## AgZn2InPo4 (I-42m)
r2SCAN+rVV10 results
remark: with spin-orbit coupling
energy relative to competing phases: 46 meV atom⁻¹

## W24Mo7Sb (Fm-3m)
r²SCAN results
remark: with spin-orbit coupling
energy relative to competing phases: 69 meV atom⁻¹

## Bi2CuFeO6 (R3)
r2SCAN+U results
remark: with spin-orbit coupling
energy relative to competing phases: 41 meV atom⁻¹

## SrSc2Pt3 (P4/mmm)
r²SCAN results
remark: with spin-orbit coupling
energy relative to competing phases: 31 meV atom⁻¹